With rev-vdW-DF2, we obtain for the CN adsorbate on Co(0001) a minimum adsorbate–surface C–Co distance of 1.89 Å, a minimum adsorbate–surface N–Co distance of 2.04 Å and an internal C-N bond length of the adsorbate of 1.26 Å.